First-principles data

unsupported (100) nanosheet comprising 6 cationic layers of orthorhombic Pca21-HfO₂, c as the polar axis, adsorbate-free 1×2 supercell of area 51 Å² containing 1 Mg_Hf and 1 V_O, dopants in the second cation layer from the surface; r2SCAN+rVV10 (remark: not checked against measurements); average effective coordination number of Mg 4.9; mean Mg bond distance 2.002 Å; average atoms-in-molecules (AIM) charge on magnesium 1.68 e; min. V_O–Mg spacing 2.14 Å; average change in bond vectors far from the dopants 0.05 Å